Calculated properties

AuInNb<sub>9</sub> (space group I4mm) | r2SCAN | shear modulus 34 GPa | Young's modulus 97 GPa
CsAl(CN2)2 (space group I-42d) | HSE06 | calculated band gap 4.6 eV
HoLiMgN<sub>4</sub>W (space group P2<sub>1</sub>/c) | HSE06 (remark: 4f levels left out) | calculated least direct gap 3.45 eV | calculated band gap with spin-orbit coupling 3.34 eV
O<sub>24</sub>P<sub>5</sub>Rh<sub>6</sub>V (space group Amm2) | r2SCAN | energy of formation -1.7 eV/atom
F<sub>3</sub>NaSn (space group Pnma) | r2SCAN | bulk modulus 28 GPa
Cu5ZnSi (space group P4/mmm) | r2SCAN | net moment 0.0 μB/atom
chalcopyrite-type P<sub>2</sub>SiZn | r2SCAN | density 3.41 g/cm³ | energy above competing phases -156 meV/atom | cohesive energy 3.63 eV/atom; vs observed: density 3.39 g/cm³ (X-ray)
ScTi2B2N2 (space group R-3m) | r2SCAN | shear modulus 217 GPa | Young's modulus 507 GPa
H<sub>24</sub>Ni<sub>7</sub>Sr<sub>8</sub> (space group Pm-3m) | r2SCAN, from the optical spectrum | plasma energy of the free electrons 3.47 eV
TiO2 (space group Pmmn), carriers: both | a model fitted to full electron-phonon transport (PBEsol, on bands fitted to HSE06's) (remark: not converged) | best power factor with holes, as a mean over directions, by a model fitted to full matrix elements 11 μW/(cm K²)
Be<sub>11</sub>Cd<sub>3</sub>Te<sub>14</sub> (space group P-4m2) | HSE06 | calculated least direct gap 2.33 eV
uzonite (As<sub>4</sub>S<sub>5</sub>) | HSE06+D3 | energy of formation -0.1 eV/atom
Sb<sub>4</sub>SeY<sub>5</sub> (space group I4/m) | r2SCAN | volume 29 Å³/atom
BiMnO<sub>5</sub>Pt (space group Pbam) | r2SCAN | bulk modulus 136 GPa
Pb4MgSeS4 (space group I4/m) | r2SCAN (remark: without LO-TO splitting) | top optical phonon 229 cm-1
Nb<sub>2</sub>O<sub>6</sub>W (space group P4<sub>2</sub>/mnm) | optB86b-vdW | energy of formation -2.5 eV/atom
Cs<sub>3</sub>GaIn<sub>2</sub>Sb<sub>12</sub> (space group C2) | r2SCAN | bulk modulus 15 GPa
C<sub>2</sub>TaTi (space group P6<sub>3</sub>/mmc) | r2SCAN | net moment 0.0 μB/atom
CsNiO<sub>2</sub> (space group I-42d) | r2SCAN+U | shear modulus 27 GPa | Young's modulus 71 GPa
Cu2SiP2 (space group I-42d) | HSE06 | volume 16 Å³/atom
B<sub>3</sub>N<sub>3</sub>Sb<sub>2</sub>Te<sub>6</sub>Y<sub>2</sub> (space group P3) | rev-vdW-DF2 | energy of formation -1.0 eV/atom
Mg<sub>3</sub>O<sub>4</sub>Sc (space group Pm-3m) | r2SCAN | net moment 0.0 μB/atom
ilmenite-type MnNiO<sub>3</sub> (space group R-3) | r2SCAN+U | volume 9 Å³/atom
Ag<sub>2</sub>CdSiTe<sub>4</sub> (space group I-4), temperature: 600, bands: hse06, carriers: holes, doping: 19 | AMSET without the carriers' screening of phonons (r2SCAN's bands fitted to HSE06's, with spin-orbit coupling) | mobility of holes at 600 K by AMSET 30 cm²/(V s) | mobility of holes at 600 K by AMSET along the second-best axis 28 cm²/(V s) | share of polar phonons in the pure crystal's scattering of holes at 600 K 90 % | rate at which polar phonons scatter holes in the pure crystal at 600 K 83.0 per ps | mobility with 10¹⁹ holes per cm³ at 600 K by AMSET 25 cm²/(V s) | conductivity with 10¹⁹ holes per cm³ at 600 K by AMSET 39 S/cm